CHGNet 0.3.0 (machine-learned potential) run on trigonal Li₂PbMgP₂O₈ in P3̄, +1.6% axial strain in the [112̄0] direction finished: energy relative to the unstrained cell = 0.774 meV/atom, uniaxial stress, positive in tension = 1.289 GPa
PET-MAD-S 1.6 (machine-learned potential) run on CuO in P42/mmc, +2% uniaxial strain along [110] finished: energy relative to the unstrained cell = 0.152 meV/atom, uniaxial stress, positive in tension = 0.238 GPa
MACE-MPA-0 (machine-learned potential) run on tetragonal scandium indium nitride Sc₂InN₃ in P4/mmm, +3% axial strain in the [001] direction finished: energy relative to the unstrained cell = 7.824 meV/atom, uniaxial stress, positive in tension = 6.525 GPa
PET-OMat-S (machine-learned potential) run on trigonal Ti₈Al₄CN₃ in P3̄m1, under biaxial strain of +1.5% in the (101̄0) plane finished: energy relative to the unstrained cell = 5.945 meV/atom, mean in-plane stress, positive in tension = 4.555 GPa
DFT (PBE) run on SiC in R-3m, +1.6% uniaxial strain along [11-20] finished: energy relative to the unstrained cell = 3.732 meV/atom, uniaxial stress, positive in tension = 6.661 GPa
optB88-vdW run on hexagonal WSeTe in P6₃mc, -2.25% biaxial (0001) strain at constant perpendicular cell length finished: energy relative to the unstrained cell = 14.54 meV/atom, mean in-plane stress, positive in tension = -4.558 GPa
PET-OMAD-S (machine-learned potential) run on alpha-quartz SiO2 in P3121, +0.75% biaxial strain in the (0001) plane finished: energy relative to the unstrained cell = 0.363 meV/atom, mean in-plane stress, positive in tension = 0.607 GPa
PET-OMAD-S (machine-learned potential) run on rhombohedral PbSiGe₂ in R3m, under biaxial strain of -3% in the (112̄0) plane finished: energy relative to the unstrained cell = 13.55 meV/atom, mean in-plane stress, positive in tension = -2.962 GPa
MACE-MPA-0 (machine-learned potential) run on cubic yttrium magnesium zinc sulfide Y₄MgZnS₈ in F4̄3m, +1.5% axial strain in the [111] direction finished: energy relative to the unstrained cell = 1.258 meV/atom, uniaxial stress, positive in tension = 1.112 GPa
SevenNet-0 (machine-learned potential) run on GdLaAg4Sn4 in P4mm, +1% biaxial strain in the (110) plane finished: energy relative to the unstrained cell = 1.073 meV/atom, mean in-plane stress, positive in tension = 0.704 GPa
DFT (PBEsol) run on orthorhombic GeSiO₄ in Cmmm, -1% axial strain in the [001] direction finished: energy relative to the unstrained cell = 1.441 meV/atom, uniaxial stress, positive in tension = -5.181 GPa
SevenNet-l3i5 (machine-learned potential) run on La2YAl3O9 in P-3m1, -0.8% uniaxial strain along [11-20] finished: energy relative to the unstrained cell = 0.671 meV/atom, uniaxial stress, positive in tension = -2.494 GPa